Simulation summary

At the r2SCAN-L level, CaTiNiAs2 in I-4m2 shows an E_form of -0.9 eV per atom.